[HISS] BaCaZnBiAs (Cmc21) (remark: doubtful: the cell and its end members may not have kept one structure): BaCaZnBi2–BaCaZnAs2 mixing energy (Cmc21 endmembers as reference) = 27.36 meV/atom